First-principles data

We ran hybrid DFT (HSE06) on CaAg2O4 [I41/a, No. 88] and found that its cell volume per atom is 12.7 Å3/atom.

We ran DFT (r2SCAN) on a (110) slab of SrCu4Ag [Cmmm, No. 65] and found that its surface energy γ is 1.09 J/m².